DFT results

Formula & Space group & Method & Result \\
\hline
Nb$_2$Ni$_9$Al & P4/mmm, no. 123 & DFT (r2SCAN) & mean Bader basin volume (Nb) 12.1 Å³; mean Bader basin volume (Ni) 12.3 Å³; mean Bader basin volume (Al) 5.6 Å³ \\
Ba$_7$BiSe$_5$ & Cmcm, no. 63 & r²SCAN+rVV10 & mean Bader basin volume (Ba) 31.1 Å³; mean Bader basin volume (Bi) 64.6 Å³; mean Bader basin volume (Se) 43.6 Å³ \\